Computed values

crystal	symmetry	system	functional	κ$_{lat}$ (a axis) [W/(m K)]	lattice thermal conductivity along [010] [W/(m K)]	c-axis lattice thermal conductivity [W/(m K)]
PbRbIO$_6$	P6$_3$22	at 600 K	DFT (r2SCAN)	1.7	1.7	0.49